Computed values

formula & space group & system & functional & remark & result \\
\hline
W2IrPt & P4/mmm & - & OFR2 & doubtful: it includes the strain energy of another functional's geometry & formation energy -0.24 eV per atom \\
PtCu₃ & No. 139 & (100) surface plane, thickness t = 7.4 Å & rev-vdW-DF2 & - & work function 5.15 eV \\
SrLuCuSe₃ & No. 63 & Cd at the Cu position, on 1 of 6 sublattice sites & r2SCAN & - & lattice constant a 4.064 Å; lattice constant b 13.61 Å; lattice constant c 10.47 Å; mean distance from the doped site to its 4 nearest neighbours 2.587 Å; change in volume per atom 1.523 % \\
SbGaO₂S & No. 99 & - & PBEsol & - & lattice constant a 3.722 Å; lattice constant c 5.531 Å; density 5.539 g/cm³; mean distance to the nearest neighbour 2.097 Å; mean distance from S to its nearest neighbour 2.213 Å \\
Pd₂Au₅Ag₂ & No. 12 & - & EAM (force field) & - & shear modulus (Hill average) 35.36 GPa; Young's modulus (Hill average) 98.83 GPa; Poisson's ratio (Hill average) 0.398; longitudinal speed of sound in a polycrystal 3.608 km/s; transverse speed of sound in a polycrystal 1.488 km/s; elastic Debye temperature 197.6 K \\
Ag4TeO5 & I4/m & (001) surface, 3.9 Å film & r2SCAN+SOC & doubtful: it includes the strain energy of another functional's geometry & surface energy 0.65 J/m² \\
Mg2CuGa8 & Cmmm & Zn substituting for Ga (site 2 of 3), 1 in 24 & HSE06 & - & substitution energy 0.00 eV \\
In₃Ga₄PAs₆ & No. 8 & Ge at the As position (site 5 of 6), x_Ge = 8.33% & r2SCAN & doubtful: the k-mesh, or the interpolation on it, may be too coarse & mean distance from the doped site to its 4 nearest neighbours 2.545 Å \\